| Compound | Space group | System | Theory | Remark | Surface energy [J/m2] |
|---|---|---|---|---|---|
| (100)-oriented TiCo₅ surface | Cmmm | 5.2 Å thick film | MEAM (force field) | - | 2.5 |
| (100)-oriented V₁₀Mn surface | C2/m | 20.6 Å thick film | hybrid DFT (HSE06) | doubtful: it includes the strain energy of another functional's geometry | 3.0 |
| V2Ru3Ge2 | R3m | (11-20) surface, 10.4 Å film | HISS | doubtful: it includes the strain energy of another functional's geometry | 2.6 |
| TiTaMo3 | Fmm2 | (010) surface, 4.5 Å film | DFT (r2SCAN) | - | 2.6 |
| (001)-oriented V₄Rh surface | C2/m | 7.9 Å thick film | PET-MAD-S 1.6 (machine-learned potential) | - | 2.8 |
| (010)-oriented NbRuP surface | Pnma | 3.7 Å thick film | MACE-MPA-0 (machine-learned potential) | - | 2.2 |
| (001)-oriented ZrCoSi surface | Pnma | 7.0 Å thick film | SG4 | doubtful: it includes the strain energy of another functional's geometry | 2.9 |
| (100)-oriented Sr₂ZnPAs surface | Cmc2₁ | 6.3 Å thick film | GAM | doubtful: it includes the strain energy of another functional's geometry | 0.7 |
| (101̄1)-oriented SrOs₂O₆ surface | P3̄1m | 10.2 Å thick film | HISS+SOC | doubtful: it includes the strain energy of another functional's geometry | 0.4 |
| (100)-oriented Cs₂NiCl₅ surface | I4mm | 10.8 Å thick film | hybrid DFT (HSE06) | - | 0.1 |
| Ca3Pd2Sn3 | C2/m | (010) surface, 11.5 Å film | DFT (r2SCAN) | - | 1.1 |
| (001)-oriented B20 NiSi surface | P2₁3 | 4.5 Å thick film | r2SCAN+rVV10 | doubtful: it includes the strain energy of another functional's geometry | 1.3 |